HSE06 on r2SCAN+rVV10 geometries predicts that Ca-doped polar orthorhombic HfO2 (Pca2₁) with Ca on 3.12% of cation sites and charge-compensating vacancies on 1.56% of O sites (clamped to the polar phase's (111) plane at +1% biaxial strain, in its own lowest orientation, one quasi-random Hf31CaO63 cell) (remark: not checked against measurements) has an energy difference from the polar Pca2_1 film, E − E_film(Pca2_1) of 0.0 meV per formula unit. r2SCAN+rVV10 gives Ti-doped polar orthorhombic Hf0.5Zr0.5O2 (Pca2₁) with Ti on 6.25% of cation sites (clamped to the polar phase's (001) plane at -3% biaxial strain, in its own lowest orientation, one quasi-random Hf15Zr15Ti2O64 cell) (remark: not checked against measurements) an energy difference from the polar Pca2_1 film, E − E_film(Pca2_1) of -61.9 meV per formula unit. PBEsol gives Hf0.5Zr0.5O2 in the tetragonal P42/nmc structure with Ga replacing 6.25% of the cations, charge-balanced by vacancies on 1.56% of the O sites (clamped to the polar phase's (111) plane at 0% biaxial strain, in its own lowest orientation, one quasi-random Hf15Zr15Ga2O63 cell) (remark: the same calculation in r2SCAN+rVV10 missed its lab check; the tetragonal cell is distorted, and is tetragonal only on average) an energy difference from the polar Pca2_1 film, E − E_film(Pca2_1) of 13.7 meV per formula unit. r2SCAN predicts that Ba-substituted m-phase HfO2 (P21/c) with a Ba cation fraction of 3.12% and a compensating O-vacancy fraction of 1.56% (clamped to the polar phase's (111) plane at -1% biaxial strain, in its own lowest orientation, one quasi-random Hf31BaO63 cell) (remark: not checked against measurements) has an energy difference from the polar Pca2_1 film, E − E_film(Pca2_1) of 21.2 meV per formula unit. r2SCAN predicts that Hf0.5Zr0.5O2 in the tetragonal P42/nmc structure with Sc replacing 6.25% of the cations, charge-balanced by vacancies on 1.56% of the O sites (clamped to the polar phase's (001) plane at -1% biaxial strain, in its own lowest orientation, one quasi-random Hf15Zr15Sc2O63 cell) (remark: the same calculation in r2SCAN+rVV10 missed its lab check) has an energy difference from the polar Pca2_1 film, E − E_film(Pca2_1) of 38.3 meV per formula unit. r2SCAN predicts that polar orthorhombic (Pca21) ZrO2 with Al on 6.25% of the cation sites and compensating vacancies on 1.56% of the O sites (clamped to the polar phase's (001) plane at 0% biaxial strain, in its own lowest orientation, one quasi-random Zr30Al2O63 cell) (remark: not checked against measurements) has an energy difference from the polar Pca2_1 film, E − E_film(Pca2_1) of 0.0 meV per formula unit. PBEsol predicts that the P42/nmc tetragonal modification of Hf0.5Zr0.5O2 (clamped to the polar phase's (111) plane at -1% biaxial strain, in its own lowest orientation, one quasi-random Hf16Zr16O64 cell) (remark: the same calculation in r2SCAN+rVV10 missed its lab check) has an energy difference from the polar Pca2_1 film, E − E_film(Pca2_1) of 46.7 meV per formula unit. r2SCAN+rVV10 gives Mg-substituted m-phase Hf0.5Zr0.5O2 (P21/c) with a Mg cation fraction of 3.12% and a compensating O-vacancy fraction of 1.56% (clamped to the polar phase's (111) plane at +1% biaxial strain, in its own lowest orientation, one quasi-random Zr16Hf15MgO63 cell) (remark: not checked against measurements) an energy difference from the polar Pca2_1 film, E − E_film(Pca2_1) of 24.6 meV per formula unit. r2SCAN+rVV10 predicts that non-polar orthorhombic HfO2 (space group Pbcn) (clamped to the polar phase's (011) plane at +3% biaxial strain, in its own lowest orientation) (remark: not checked against measurements) has an energy difference from the polar Pca2_1 film, E − E_film(Pca2_1) of 44.2 meV per formula unit. HSE06 on r2SCAN+rVV10 geometries predicts that Sc-doped polar orthorhombic ZrO2 (Pca2₁) with Sc on 6.25% of cation sites and charge-compensating vacancies on 1.56% of O sites (clamped to the polar phase's (111) plane at -1% biaxial strain, in its own lowest orientation, one quasi-random Zr30Sc2O63 cell) (remark: not checked against measurements) has an energy difference from the polar Pca2_1 film, E − E_film(Pca2_1) of -0.7 meV per formula unit. r2SCAN+rVV10 predicts that antipolar orthorhombic (Pbca) Hf0.5Zr0.5O2 with Ce on 6.25% of the cation sites (clamped to the polar phase's (111) plane at -2% biaxial strain, in its own lowest orientation, one quasi-random Hf15Zr15Ce2O64 cell) (remark: not checked against measurements) has an energy difference from the polar Pca2_1 film, E − E_film(Pca2_1) of -14.3 meV per formula unit. r2SCAN+rVV10 predicts that Mg-doped polar orthorhombic HfO2 (Pca2₁) with Mg on 3.12% of cation sites and charge-compensating vacancies on 1.56% of O sites (clamped to the polar phase's (001) plane at +1% biaxial strain, in its own lowest orientation, one quasi-random Hf31MgO63 cell) (remark: not checked against measurements) has an energy difference from the polar Pca2_1 film, E − E_film(Pca2_1) of -5.9 meV per formula unit. r2SCAN+rVV10 gives tetragonal HfO2:Ti (P42/nmc, Ti at 6.25% of cations) (clamped to the polar phase's (001) plane at -1% biaxial strain, in its own lowest orientation, one quasi-random Hf30Ti2O64 cell) (remark: this method missed its lab check; the tetragonal cell is distorted, and is tetragonal only on average) an energy difference from the polar Pca2_1 film, E − E_film(Pca2_1) of 61.4 meV per formula unit. r2SCAN+rVV10 gives ZrO2 in the tetragonal P42/nmc structure with Ba replacing 3.12% of the cations, charge-balanced by vacancies on 1.56% of the O sites (clamped to the polar phase's (111) plane at +2% biaxial strain, in its own lowest orientation, one quasi-random Zr31BaO63 cell) (remark: this method missed its lab check; the tetragonal cell is distorted, and is tetragonal only on average) an energy difference from the polar Pca2_1 film, E − E_film(Pca2_1) of 10.6 meV per formula unit. HSE06 on r2SCAN+rVV10 geometries gives polar orthorhombic (Pca21) Hf0.5Zr0.5O2 with Ge on 6.25% of the cation sites (clamped to the polar phase's (001) plane at +1% biaxial strain, in its own lowest orientation, one quasi-random Hf15Zr15Ge2O64 cell) (remark: not checked against measurements) an energy difference from the polar Pca2_1 film, E − E_film(Pca2_1) of -4.0 meV per formula unit. HSE06 on r2SCAN+rVV10 geometries predicts that antipolar orthorhombic (Pbca) Hf0.5Zr0.5O2 with Gd on 6.25% of the cation sites and compensating vacancies on 1.56% of the O sites (clamped to the polar phase's (111) plane at 0% biaxial strain, in its own lowest orientation, one quasi-random Hf15Zr15Gd2O63 cell) (remark: not checked against measurements) has an energy difference from the polar Pca2_1 film, E − E_film(Pca2_1) of -6.0 meV per formula unit. LDA predicts that orthorhombic antipolar ZrO2 (space group No. 61, Pbca) containing yttrium on 6.25% of its cation sites and charge-balancing oxygen vacancies on 1.56% of its O sites (clamped to the polar phase's (111) plane at +2% biaxial strain, in its own lowest orientation, one quasi-random Zr30Y2O63 cell) (remark: not checked against measurements) has an energy difference from the polar Pca2_1 film, E − E_film(Pca2_1) of -4.6 meV per formula unit. PBEsol predicts that Al-substituted m-phase Hf0.5Zr0.5O2 (P21/c) with an Al cation fraction of 6.25% and a compensating O-vacancy fraction of 1.56% (clamped to the polar phase's (111) plane at -1% biaxial strain, in its own lowest orientation, one quasi-random Hf15Zr15Al2O63 cell) (remark: not checked against measurements; the monoclinic phase is strongly distorted) has an energy difference from the polar Pca2_1 film, E − E_film(Pca2_1) of -2.5 meV per formula unit. LDA predicts that antipolar orthorhombic (Pbca) ZrO2 with Ca on 3.12% of the cation sites and compensating vacancies on 1.56% of the O sites (clamped to the polar phase's (111) plane at +2% biaxial strain, in its own lowest orientation, one quasi-random Zr31CaO63 cell) (remark: not checked against measurements) has an energy difference from the polar Pca2_1 film, E − E_film(Pca2_1) of -0.6 meV per formula unit. r2SCAN predicts that antipolar orthorhombic (Pbca) ZrO2 with Mg on 3.12% of the cation sites and compensating vacancies on 1.56% of the O sites (clamped to the polar phase's (001) plane at -2% biaxial strain, in its own lowest orientation, one quasi-random Zr31MgO63 cell) (remark: not checked against measurements) has an energy difference from the polar Pca2_1 film, E − E_film(Pca2_1) of -36.4 meV per formula unit. r2SCAN+rVV10 predicts that tetragonal (P42/nmc) ZrO2 (clamped to the polar phase's (001) plane at -3% biaxial strain, in its own lowest orientation) (remark: this method missed its lab check) has an energy difference from the polar Pca2_1 film, E − E_film(Pca2_1) of -11.4 meV per formula unit. r2SCAN+rVV10 gives monoclinic (P21/c) HfO2 with Sc on 6.25% of the cation sites and compensating vacancies on 1.56% of the O sites (clamped to the polar phase's (001) plane at -3% biaxial strain, in its own lowest orientation, one quasi-random Hf30Sc2O63 cell) (remark: not checked against measurements) an energy difference from the polar Pca2_1 film, E − E_film(Pca2_1) of -35.4 meV per formula unit. PBEsol predicts that orthorhombic antipolar Hf0.5Zr0.5O2 (space group No. 61, Pbca) containing calcium on 3.12% of its cation sites and charge-balancing oxygen vacancies on 1.56% of its O sites (clamped to the polar phase's (001) plane at -2% biaxial strain, in its own lowest orientation, one quasi-random Zr16Hf15CaO63 cell) (remark: not checked against measurements) has an energy difference from the polar Pca2_1 film, E − E_film(Pca2_1) of -41.9 meV per formula unit. r2SCAN+rVV10 predicts that orthorhombic antipolar ZrO2 (space group No. 61, Pbca) containing gadolinium on 6.25% of its cation sites and charge-balancing oxygen vacancies on 1.56% of its O sites (clamped to the polar phase's (111) plane at +2% biaxial strain, in its own lowest orientation, one quasi-random Zr30Gd2O63 cell) (remark: not checked against measurements) has an energy difference from the polar Pca2_1 film, E − E_film(Pca2_1) of -5.8 meV per formula unit. LDA gives antipolar orthorhombic (Pbca) ZrO2 doped with 6.25 cat.% Ti (clamped to the polar phase's (111) plane at +2% biaxial strain, in its own lowest orientation, one quasi-random Zr30Ti2O64 cell) (remark: not checked against measurements) an energy difference from the polar Pca2_1 film, E − E_film(Pca2_1) of 4.3 meV per formula unit. r2SCAN gives antipolar orthorhombic (Pbca) HfO2 doped with 6.25 cat.% Si (clamped to the polar phase's (111) plane at 0% biaxial strain, in its own lowest orientation, one quasi-random Hf30Si2O64 cell) (remark: not checked against measurements) an energy difference from the polar Pca2_1 film, E − E_film(Pca2_1) of 25.1 meV per formula unit. LDA predicts that tetragonal HfO2:Ce (P42/nmc, Ce at 6.25% of cations) (clamped to the polar phase's (111) plane at -3% biaxial strain, in its own lowest orientation, one quasi-random Hf30Ce2O64 cell) (remark: the same calculation in r2SCAN+rVV10 missed its lab check; the tetragonal cell is distorted, and is tetragonal only on average) has an energy difference from the polar Pca2_1 film, E − E_film(Pca2_1) of -33.3 meV per formula unit. r2SCAN+rVV10 predicts that monoclinic (P21/c) HfO2 with Al on 6.25% of the cation sites and compensating vacancies on 1.56% of the O sites (clamped to the polar phase's (111) plane at +2% biaxial strain, in its own lowest orientation, one quasi-random Hf30Al2O63 cell) (remark: not checked against measurements) has an energy difference from the polar Pca2_1 film, E − E_film(Pca2_1) of 5.7 meV per formula unit. r2SCAN predicts that Ce-doped polar orthorhombic ZrO2 (Pca2₁) with Ce on 6.25% of cation sites (clamped to the polar phase's (001) plane at +1% biaxial strain, in its own lowest orientation, one quasi-random Zr30Ce2O64 cell) (remark: not checked against measurements) has an energy difference from the polar Pca2_1 film, E − E_film(Pca2_1) of -4.4 meV per formula unit. HSE06 on r2SCAN+rVV10 geometries predicts that Hf0.5Zr0.5O2 in the tetragonal P42/nmc structure with Y replacing 6.25% of the cations, charge-balanced by vacancies on 1.56% of the O sites (clamped to the polar phase's (111) plane at +3% biaxial strain, in its own lowest orientation, one quasi-random Hf15Zr15Y2O63 cell) (remark: the same calculation in r2SCAN+rVV10 missed its lab check; the tetragonal cell is distorted, and is tetragonal only on average) has an energy difference from the polar Pca2_1 film, E − E_film(Pca2_1) of -11.4 meV per formula unit.